DFT results

## zinc-blende ZnSe (space group F-43m), -2% uniaxial strain along [111]
r²SCAN results
strain energy: 2.865 meV per atom
σ (uniaxial, tension positive): -2.019 GPa